[r²SCAN+rVV10] Ir(111)-(2×2) with 0.25 ML of O in fcc sites, N atom (bonded to 3 F, and to Ir of the surface) of intact adsorbed NF3, at a coverage of 0.98/nm² (remark: at best metastable, as a reacted form is lower): interatomic distance between bonded N and F atoms = 1.39 Å, N–Ir bond length to the surface = 2.07 Å, height above the topmost non-hydrogen atom of the adsorbate-free surface = 1.0 Å
[optB88-vdW//r²SCAN+rVV10] amorphous Si3N4 with 4.3×10¹⁴ cm⁻² NH2 and 4.3×10¹⁴ cm⁻² NH, reaction [C5H7O2]* + Mo(cht)(CO)3 → [C5H7O2]Mo(cht)(CO)2* + CO (Mo(cht)(CO)3 = tricarbonyl(cycloheptatriene)molybdenum) at a full inhibitor layer of acetylacetone (enol) (bound by Hacac + NH2* → C5H7O2* + NH3; 3.4 per nm²), cell footprint 1.16 nm² (remark: not checked against measurements; an unconfirmed saddle; its edge-sharing tetrahedra may be unusually reactive; one patch of a glass that a learned potential made; the slab has a lower form): transition-state energy relative to the separated reactants = 0.58 eV, surface reaction barrier starting from the adsorbed state = 1.38 eV
[harmonic transition-state theory on RPBE//rev-vdW-DF2] reaction Ta(N(CH3)2)3N* → Ta(N(CH3)2)2N* + N(CH3)2* on N-terminated ε-TaN(10-11): log10(k_f/s⁻¹) at 200 °C = 8.7, log10(k_f/s⁻¹) at 300 °C = 9.3, log10(k_f/s⁻¹) at 400 °C = 9.6, common logarithm of the rate constant of the back reaction in s⁻¹ per site, at 300 °C and unit coverages = 0.2
[harmonic transition-state theory on rev-vdW-DF2] CH3C(CH3)N(ads) → CH3C(CH2)N(ads) + H(ads) on NiAl(110) with mixed Al/Ni termination (remark: this method missed its lab check on barriers): log10(k_f/s⁻¹) at 200 °C = 4.1, log10(k_f/s⁻¹) at 300 °C = 5.7, log10(k_f/s⁻¹) at 400 °C = 6.9, common logarithm of the rate constant of the back reaction in s⁻¹ per site, at 300 °C and unit coverages = 8.0
[DFT (PBEsol)] polar orthorhombic (Pca21) Hf0.5Zr0.5O2 with Ce on 6.25% of the cation sites, (111) film at -3% biaxial strain, one quasi-random Hf15Zr15Ce2O64 cell, single domain, axis 1 the long one and 3 along the polarization as counted from fluorite (remark: not checked against measurements): elastic stiffness constant C11 = 419 GPa, elastic stiffness constant C22 = 402 GPa, elastic stiffness constant C33 = 377 GPa, elastic stiffness constant C23 = 143 GPa, elastic stiffness constant C13 = 148 GPa, elastic stiffness constant C12 = 185 GPa
[r2SCAN meta-GGA] calcium-doped HfO2 in the polar Pca2_1 phase, Ca on 3.12% of cation sites with compensating V_O on 1.56% of O sites, (001)-oriented film, ε = -2% (biaxial), one Hf31CaO63 special quasirandom structure, monodomain, x1 along the long cell axis, x3 along P referenced to fluorite (remark: not checked against measurements): piezoelectric constant e33 = -0.58 C/m2, piezoelectric constant e31 = -0.81 C/m2, piezoelectric constant e32 = -1.44 C/m2, piezoelectric constant e15 = -0.04 C/m2, piezoelectric constant e24 = 0.71 C/m2
[ωB97X-D3(BJ)] gaseous ZnBr2⁺, doublet, cation of: zinc dibromide: minimum Zn–Br distance between central atom and ligand = 2.174 Å, maximum Zn–Br distance (central atom to ligand) = 2.391 Å, Br-Zn-Br bond angle = 180 degrees
[rev-vdW-DF2] BH* → B* + H* on Ru(0001): length of the breaking B-H bond in the transition state = 1.97 Å, magnitude of the imaginary frequency at the transition state in the rigid-slab approximation = 483 cm^-1, Bader charge on the adsorbate in the transition state (net) = -0.04 e, ZPE correction to the forward barrier = -0.06 eV
[PBE0-D3(BJ)//ωB97X-D3(BJ)] gas-phase electron-impact dissociative ionization MoO2(NH2)2 + e⁻ → O⁺ + MoO(NH2)2 + 2e⁻ (remark: not checked against measurements; a ground state's spin is unsure): thermodynamic threshold energy at 0 K = 20.51 eV
[a collision-limit estimate on ωB97M(2)//PBE0-D3(BJ) with Lindemann falloff] the gas-phase reaction CH3C(CH2)NC(CH3)NCCH2 → CH3C(CH2)NCCH3 + CH2CN (remark: not checked against measurements): log10 of the upper limit to the rate constant in s⁻¹ at 300 °C in 100 Pa of N2 = -1.8
[r2SCAN meta-GGA] Al3Sc (scandium trialuminide) [Pm-3m], one F atom captured by the Al monovacancy, F adjacent to 1 Al and 2 Sc: minimum F-Al distance = 1.82 Å, minimum F-Sc distance = 2.32 Å, distance from F to the nearest ideal Al lattice site (vacant) = 1.28 Å
[ωB97M-V//ωB97X-D3(BJ)] dissociation of gas-phase NiCl2(AsH3)⁺ into NiCl(AsH3)⁺ and Cl (remark: not checked against measurements): 0 K dissociation energy = 1.91 eV